Calculated properties

single Ti adatom on Cu(111) with both in-plane lattice constants reduced by 1.5%
functional: RPBE
remark: the same calculation in r2SCAN+rVV10 missed its lab check on metal adatoms
adsorption energy from the free atom (negative if bound): -2.898 eV

individual Mn adatom on Rh(111) at +1.5% (tensile) in-plane biaxial strain
functional: PBEsol
remark: the same calculation in r2SCAN+rVV10 missed its lab check on metal adatoms
adsorption energy from the free atom (negative if bound): -4.025 eV